Simulation summary

* Pt3Ga (R-3m): mBEEF average DOS within approximately ±0.4 eV of the Fermi level 0.498 states/eV per atom
* Y2FeNi (P4/mmm): HSE06 average DOS within approximately ±0.4 eV of the Fermi level 0.509 states/eV per atom, spin polarization P close to the Fermi level 15.21 %, max. Γ phonon freq. (computed cell) 188.0 cm⁻¹, maximum local spin moment 2.697 μB
* Ni3PtAu4 (R-3m): r2SCAN average DOS within approximately ±0.4 eV of the Fermi level 0.764 states/eV per atom, spin polarization P close to the Fermi level -59.33 %, max. Γ phonon freq. (computed cell) 214.9 cm⁻¹, maximum local spin moment 0.836 μB, enthalpy of mixing ΔH_mix from the R-3m end members PtAu and NiAu -6.453 meV atom⁻¹
* TiNb2 (I4/mmm): HSE06 average DOS within approximately ±0.4 eV of the Fermi level 1.273 states/eV per atom
* InGa2PSb2 (Cm): r²SCAN+SOC average DOS within approximately ±0.4 eV of the Fermi level 0.072 states/eV per atom
* ordered MnFe2Al1.5In1.5 (I4/mmm): r2SCAN (remark: doubtful: it relaxed to a cell whose proportions differ from the given one's by over 8%) average DOS within approximately ±0.4 eV of the Fermi level 0.530 states/eV per atom, spin polarization P close to the Fermi level -44.87 %, max. Γ phonon freq. (computed cell) 298.8 cm⁻¹, maximum local spin moment 3.491 μB, enthalpy of mixing ΔH_mix from the P4/mmm end members MnFe2Al3 and MnFe2In3 38.34 meV atom⁻¹
* K2AuBr2Cl2 (Cmmm): HSE06 (remark: doubtful: a missing or small moment may come from starting with too little spin, or none) average DOS within approximately ±0.4 eV of the Fermi level 0.316 states/eV per atom
* SrCaCuAl (Cm): PBEsol average DOS within approximately ±0.4 eV of the Fermi level 0.846 states/eV per atom
* Fe4CoNiB4 (C2/m): LDA average DOS within approximately ±0.4 eV of the Fermi level 1.028 states/eV per atom, spin polarization P close to the Fermi level -46.20 %, maximum local spin moment 1.434 μB
* CaRu2S5O (Cm): r2SCAN average DOS within approximately ±0.4 eV of the Fermi level 0.432 states/eV per atom, isotropic shear modulus μ (Hill approximation) 46.19 GPa, E_VRH 117.3 GPa, max. Γ phonon freq. (computed cell) 511.6 cm⁻¹, polycrystalline Poisson's ratio ν (Hill average) 0.270, polycrystalline longitudinal sound velocity 5.628 km s⁻¹
* Mg3Hf3NiPd5 (Cmm2), at 8 GPa: PBEsol average DOS within approximately ±0.4 eV of the Fermi level 0.611 states/eV per atom
* GaIn4As4N (Imm2): HSE06 average DOS within approximately ±0.4 eV of the Fermi level 0.033 states/eV per atom
* A15 Nb3Pt (Pm-3n): LDA average DOS within approximately ±0.4 eV of the Fermi level 1.072 states/eV per atom
* ZrScRu2Co4C2 (I4/mmm): r²SCAN+rVV10 average DOS within approximately ±0.4 eV of the Fermi level 0.470 states/eV per atom, spin polarization P close to the Fermi level -8.31 %, maximum local spin moment 0.874 μB, enthalpy of mixing ΔH_mix from the P4/mmm end members ScRuCo2C and ZrRuCo2C -5.598 meV atom⁻¹
* ordered Hf0.25Ti0.75Zn (I4/mmm): LDA average DOS within approximately ±0.4 eV of the Fermi level 0.954 states/eV per atom
* Zr3S2 (I4/mmm): LDA average DOS within approximately ±0.4 eV of the Fermi level 0.581 states/eV per atom